First-principles data

| Compound | Symmetry | Case | Theory | Remark | Result |
|---|---|---|---|---|---|
| wurtzite ZnO | P63mc | N on O's site, charge +1, 2 unpaired electrons, no free-carrier scattering, averaged over directions | PBEsol (partly with r2SCAN force constants) + T-matrix and Boltzmann transport | the same calculation in r2SCAN missed its lab check on dopants that give free carriers; the defect's scattering is probably a little low; leaves out scattering by the defect's spin or reorientation; from a small supercell, whose images affect the defect strongly; sensitive to a small gap between the defect's levels | threshold defect concentration (lowering the lattice thermal conductivity at 300 K by 10%) 2.8e+19 cm⁻³; threshold defect concentration (lowering the lattice thermal conductivity at 300 K by 50%) 4e+20 cm⁻³ |
| zinc-blende GeSi | F-43m | W on Ge's site, ordered model, charge -2, no free-carrier scattering | r2SCAN + T-matrix and Boltzmann transport | this method missed its lab check on dopants that give free carriers; the real, disordered material conducts heat much less well | threshold defect concentration (lowering the lattice thermal conductivity at 300 K by 10%) 2e+18 cm⁻³; threshold defect concentration (lowering the lattice thermal conductivity at 300 K by 50%) 3.5e+19 cm⁻³ |
| 3C-SiC | F-43m | Cu on Si's site, charge -1, 2 unpaired electrons, no free-carrier scattering | PBEsol (partly with r2SCAN force constants) + T-matrix and Boltzmann transport | the same calculation in r2SCAN missed its lab check on dopants that give free carriers; the defect's scattering is probably a little low; leaves out scattering by the defect's spin or reorientation; may not be converged in the phonon mesh; rough, as its electronic state depends on the k-points; sensitive to a small gap between the defect's levels | threshold defect concentration (lowering the lattice thermal conductivity at 300 K by 10%) 7.5e+17 cm⁻³; threshold defect concentration (lowering the lattice thermal conductivity at 300 K by 50%) 1.6e+19 cm⁻³ |
| β-gallia | C2/m | Mn-for-Ga substitution, octahedral Ga site, neutral, 4 unpaired electrons, averaged over directions | PBEsol (partly with r2SCAN force constants) + T-matrix and Boltzmann transport | the same calculation in r2SCAN missed its lab check; leaves out scattering by the defect's spin or reorientation | threshold defect concentration (lowering the lattice thermal conductivity at 300 K by 10%) 2.3e+20 cm⁻³ |